{"formula": "tetragonal AlInSb₂", "sg": "P4̄m2, #115", "case": "Al-on-In antisite (Al_{In}), defect formation energy minimized over growth conditions", "xc": "r²SCAN+rVV10 with HSE06 band edges", "defect formation energy at the valence band maximum (q = 0) [eV]": 0.01}
{"formula": "Ag2InGaSe4", "sg": "I-4", "case": "(101) surface, ending in Se over In, from the bulk band edges", "xc": "r²SCAN+rVV10", "CBM depth below vacuum [eV]": 5.1}
{"formula": "AgMgNiF6", "sg": "C2/c", "case": "(011) surface, ending in F over 2 F", "xc": "r²SCAN+U", "mean in-plane tensile surface stress [N/m]": 1.2}
{"formula": "RhTeCl", "sg": "C2/m", "xc": "r²SCAN+rVV10", "exfoliation energy per unit area [meV/Å²]": 19.2, "exfoliation energy per atom [meV per atom]": 78, "monolayer IP [eV]": 5.76, "electron affinity EEA of the free-standing monolayer [eV]": 4.37}
{"formula": "alpha-gadolinium molybdate", "xc": "DFT (r2SCAN)", "computed minimum direct energy gap [eV]": 3.63}
{"formula": "monoclinic S₃SiSn(110) surface", "sg": "P2₁/c, #14", "case": "terminated by S (out of 3 S) over S, S (out of SnS), Si, Si, S, Sn (out of SnS), 2 S (out of 3 S) and Sn", "xc": "r²SCAN+rVV10", "mean in-plane tensile surface stress [N/m]": 0.1}
{"formula": "orthorhombic MoO₃ (molybdenum(VI) oxide)", "sg": "Cmcm, #63", "case": "(110)-oriented surface, terminated by O over Mo, from the bulk band edges", "xc": "hybrid DFT (HSE06)", "ionization potential [eV]": 8.6, "expt.": "MoO3 (Pnma): ionisation energy = 9.5 eV"}
{"formula": "orthorhombic Y₂WO₆ (yttrium oxytungstate)", "sg": "P2₁2₁2₁, #19", "case": "(001)-oriented surface, terminated by O over O", "xc": "DFT (r2SCAN)", "surface energy per unit area [J m⁻²]": 1.3}